{"formula": "cleavage of bromine from surface-bound SiBr3Cl, with SiBr2Cl and Br both staying adsorbed, on tetragonal MoSi2(112) terminated by silicon", "xc": "RPBE//rev-vdW-DF2", "saddle-point energy with respect to the gaseous reactant [eV]": 0.90}
{"formula": "clean monoclinic HfO2(-111) slab", "case": "surface Hf atom (bonded to 6 O; 1.4 Å below the surface's top heavy atom; one of 9 alike)", "xc": "r2SCAN ΔSCF on r2SCAN+rVV10 geometries", "remark": "its lab check passed, but had no case like this; less sure for a transition metal in a compound", "Hf 4f7/2 chemical shift referenced to the substrate's own Hf 4f7/2 line [eV]": 0.10, "initial-state part of BE(Hf 4f7/2) − BE(substrate Hf 4f7/2) [eV]": -0.03, "final-state relaxation term in BE(Hf 4f7/2) − BE(substrate Hf 4f7/2) [eV]": 0.13}
{"formula": "the gas-phase dissociative ionization e⁻ + CHFClBr → CHFBr⁺ + Cl + 2 e⁻", "xc": "B2GP-PLYP-D3(BJ)//ωB97X-D3(BJ)", "remark": "this method's mean absolute error is over its lab check's limit", "thermochemical reaction threshold ΔE(0 K) [eV]": 11.63}
{"formula": "amorphous In-Zn oxide (In:Zn = 2:1)", "case": "In atom (bonded to 5 O; to 6 O without the defect; 2.18 Å from the defect) at an O vacancy (charge +2; the missing O was bonded to 3 In and 1 Zn; nearest metals In at 2.1 Å, In at 2.2 Å, Zn at 2.3 Å, In at 2.7 Å and Zn at 3.2 Å)", "xc": "DFT (r2SCAN)", "remark": "not checked against measurements; a learned potential made the glass; includes a lasting rearrangement of the glass; without the cell's charged background, about 0.2 eV higher per unit of positive charge; with the core hole its sign may differ", "initial-state chemical shift of the In 1s binding energy from its mean in the defect-free film [eV]": 0.03, "In 1s BE shift (initial state only, same atom, defective minus pristine) [eV]": 0.36}